Computed values

α-cristobalite SiO2(101) with 4.9 single silanols per nm², reaction Zn-O-H* + GaMe3 → Zn-O-GaMe2* + CH4 (next cycle's ligand exchange; following O-H* + ZnMe2 → O-ZnMe* + CH4 and then O-ZnMe* + H2O → O-Zn(OH)* + CH4; the grafted Zn is bonded to one O and one OH of the surface), 1.63 nm² cell by HSE06-D3(BJ)//r2SCAN+rVV10 (remark: not checked against measurements) → E(pre-reaction complex) − E(surface) − E(gas-phase reactant) -1.10 eV, energy of reaction ΔE<sub>r</sub> (reactants and products both separated) -1.24 eV, net energy change for adsorption plus surface reaction, starting from separated reactants and excluding product desorption -1.34 eV, energy required to desorb the gaseous product 0.10 eV
chlorine-terminated silicon (111) with one Si-Cl bond per top-layer atom, etch step (*Si)3SiCl + H2O(g) → (*Si)3Si(OH) + HCl(g) (H2O replacing Cl), 1.15 nm² cell by HSE06-D3(BJ)//r2SCAN+rVV10 with a CCSD(T) cluster correction (remark: not checked against measurements) → E<sub>ads</sub> = E(surface + reactant) − E(surface) − E(reactant) -0.10 eV, energy of reaction for infinitely separated reactants and products 0.14 eV, energy of reaction from infinitely separated reactants to surface-bound products prior to desorption -0.11 eV, E<sub>des</sub> of the gaseous product 0.24 eV
unpassivated, adsorbate-free Ge(001) surface, 2×1, reaction Si(SiH3)4(g) → Si(SiH3)3* + SiH3* (dissociative adsorption; the two halves go to facing atoms of two dimer rows) at whichever two nearby dimer atoms give the lowest path (bare Ge and bare Ge), 2.56 nm² cell by r2SCAN+rVV10 (remark: not checked against measurements) → adsorption energy before reaction, E(adsorbed) − E(separated) -0.95 eV, energy of reaction, from isolated reactants to product -2.04 eV, energy of the product at the best site found, relative to the separated reactants -2.40 eV
fluorinated α-Al<sub>2</sub>O<sub>3</sub> (0001) surface with an F coverage of 15.3 nm⁻², ligand transfer F* + TiCl4 → Cl* + TiFCl3, which hands Cl to a top Al atom (originally bonded to 3 O and 3 F; already with 1 Cl in place of as many F), 1.37 nm² cell by rev-vdW-DF2//r2SCAN+rVV10 (remark: not checked against measurements) → E<sub>ads</sub> of the reactant prior to reaction (more negative = stronger binding) -0.31 eV, overall reaction energy for the lowest-energy surface structure found, separated reactants to separated products 1.07 eV